1. trigonal Ag₃RbSe₂ in P3̄m1, selenium-site chlorine, 1/12 substitution: LDA net spin magnetisation per cell 1 Bohr magnetons, largest atomic spin magnetic moment 0.161 Bohr magnetons
2. CsC in Pnma, P substituting for C (6-fold site), 1 in 16: r2SCAN+D3(BJ)-ATM net spin magnetisation per cell 1 Bohr magnetons, largest atomic spin magnetic moment 0.254 Bohr magnetons
3. orthorhombic dicalcium aluminate (Ca₂Al₂O₅) in Ima2, calcium-site yttrium, 1/8 substitution: r2SCAN net spin magnetisation per cell 1 Bohr magnetons
4. Ba2YB2O6Cl in P21/m, neutral B vacancy (site 1 of 2), 48-atom cell: r2SCAN net spin magnetisation per cell 1 Bohr magnetons, largest atomic spin magnetic moment 0.334 Bohr magnetons
5. monoclinic lithium orthotantalate (Li₃TaO₄) in C2/m, neutral tantalum vacancy, supercell of 48 atoms: mBEEF net spin magnetisation per cell 5 Bohr magnetons, largest atomic spin magnetic moment 0.892 Bohr magnetons
6. trigonal GaIn₃Se₂S₂ in P3m1, neutral indium vacancy (site 2 of 6), supercell of 48 atoms: DD-r2SCANH (remark: doubtful) net spin magnetisation per cell 0.500 Bohr magnetons, largest atomic spin magnetic moment 0.109 Bohr magnetons
7. rhombohedral TaLaBa₂O₆ in R3̄, lanthanum-site cadmium, 1/4 substitution: PBEsol (remark: doubtful) net spin magnetisation per cell 1 Bohr magnetons
8. double perovskite InOsCa₂O₆, indium-site aluminum, 1/4 substitution: r2SCAN (remark: not the ground state; doubtful: two programs disagree under PBEsol) net spin magnetisation per cell 12 Bohr magnetons
9. SrTcO3 in C2/m, Bi substituting for Tc, 1 in 6: r2SCAN+D3(BJ) net spin magnetisation per cell 0.000 Bohr magnetons, largest atomic spin magnetic moment 0.222 Bohr magnetons
10. B6P2AsSb3 in P3m1, neutral Sb vacancy (site 1 of 3), 48-atom cell: LDA net spin magnetisation per cell 0.941 Bohr magnetons, largest atomic spin magnetic moment 0.587 Bohr magnetons
11. tetragonal Pd₆PtCr in P4/mmm, platinum-site gold, 1/4 substitution: PBEsol (remark: doubtful) net spin magnetisation per cell 7.799 Bohr magnetons
12. monoclinic scandium tantalate (ScTaO₄) in P2/m, neutral scandium vacancy, supercell of 24 atoms: r2SCAN-L net spin magnetisation per cell 3 Bohr magnetons, largest atomic spin magnetic moment 0.343 Bohr magnetons